ordered ScTe0.5Se0.5 [P-6m2, No. 187], +1.5% uniaxial strain parallel to [0001]
functional: rSCAN
atomic volume: 23.0 Å³ per atom

OSr2Te [P4/nmm, No. 129]
functional: PET-OMat-S (machine-learned potential)
atomic volume: 27.8 Å³ per atom